alpha-germanium, pair made of antimony on a lattice site and a monovacancy, at the measured lattice, charge -1, spin 1, about C3v symmetry, nucleus: Ge with 4 Ge at 2.45 to 2.50 Å, 2.5 Å from the atom with the most spin, mean of 6 alike by r²SCAN on HSE06 geometries (remark: the ground state is unsure; probably depends on the cell's size; the isotropic part lacks core polarization) -> isotropic hyperfine coupling A_iso of the ⁷³Ge nucleus -6.76 MHz, ⁷³Ge dipolar hyperfine constant T (A∥ = a_iso + 2T) -1.41 MHz
zincblende GeSi, nickel at the silicon position, an ordered alloy, charge -2, spin 1, about C3v symmetry, nucleus: Ge with 4 Si at 2.40 to 2.41 Å, 6.05 Å from the atom with the most spin, mean of 6 alike by r²SCAN on HSE06 geometries (remark: the isotropic part lacks core polarization) -> isotropic hyperfine coupling A_iso of the ⁷³Ge nucleus -5.66 MHz, ⁷³Ge dipolar hyperfine constant T (A∥ = a_iso + 2T) -0.62 MHz
rutile germanium dioxide, cadmium at the germanium position, charge 0, spin 1, about D2h symmetry, nucleus: Ge with 6 O at 1.84 to 1.91 Å, 3.48 Å from the atom with the most spin, mean of 4 alike by HSE06 (remark: the isotropic part lacks core polarization) -> isotropic hyperfine coupling A_iso of the ⁷³Ge nucleus 3.29 MHz, ⁷³Ge dipolar hyperfine constant T (A∥ = a_iso + 2T) -0.16 MHz